Computed values

According to OFR2, AlCuCa in P31m, trigonal has a density of states N(E) averaged over approximately EF ± 0.4 eV of 0.532 states/eV per atom.
According to DFT (r2SCAN), the (010) surface of GaAl4P4As in Cm (5.8 Å film) has an electron affinity of 5.02 eV.
According to hybrid DFT (HSE06), Mg9CdAu6 in P1 (middle pair) (remark: doubtful: it includes the strain energy of another functional's geometry) has a pair interaction energy E_int (negative values indicate attraction) of 0.075 eV.
According to HISS+SOC, CdZnCu2Pt4Sc8 in P2/m, monoclinic has a calculated energy band gap of 0.00 eV.
According to hybrid DFT (HSE06), the (110) surface of GaNiV in I4mm, tetragonal (t_film = 7.5 Å) has a vacuum work function of 4.39 eV.
At the DFT (r2SCAN) level, a substitutional Zn impurity at the Ga site in GaMnGe in P4/nmm, tetragonal (1 out of 8) shows an a-axis length of 4.020 angstrom, a cell length c of 5.896 angstrom, a doped-site bond distance d_avg, averaged over the 9 nearest neighbours of 2.720 angstrom and a per-atom volume change ΔV/V0 of -0.748 %.
At the DFT (PBEsol) level, Ni substituting for Co in Fe2Co in P-6m2 (25% Ni) (remark: doubtful: the cells may be in different spin or electronic states, so their differences needn't come from the stated change) shows a density of states N(E) averaged over approximately EF ± 0.4 eV of 1.466 states/eV per atom and a total magnetic moment per cell of 5.858 Bohr magnetons.
At the vdW-DF3-opt2 level, the (10-10) surface of hexagonal SnNi3 (t_film = 4.5 Å) shows a density of states N(E) averaged over approximately EF ± 0.2 eV of 1.665 states/eV per atom.
According to DFT (PBEsol), InAgAu2Co in P3m1, trigonal has a density of states N(E) averaged over approximately EF ± 0.2 eV of 0.872 states/eV per atom, a near-EF spin polarization of -51.78 %, an arithmetic mean of the Voigt and Reuss shear moduli of 23.26 GPa, a Young's modulus (Voigt–Reuss–Hill average) of 65.55 GPa, a stiffness matrix element C11 of 158.4 GPa and a stiffness matrix element C12 of 125.4 GPa.
According to DFT (r2SCAN), a neutral In vacancy (next to 3 In and 2 Zn) in In6ZnBa in P4/mmm, tetragonal (32-site supercell, all Δμ = 0 relative to the elemental phases) has an E_form of 0.65 eV.
At the DFT (PBEsol) level, Au2PdCr in P4/mmm, tetragonal shows a density of states N(E) averaged over approximately EF ± 0.4 eV of 0.675 states/eV per atom, a near-EF spin polarization of 80.42 % and a maximum local spin moment of 3.584 Bohr magnetons.
At the hybrid DFT (HSE06) level, the (110) surface of rock-salt ScSe in Fm-3m (21.0 Å film) shows a calculated energy band gap of 0.00 eV.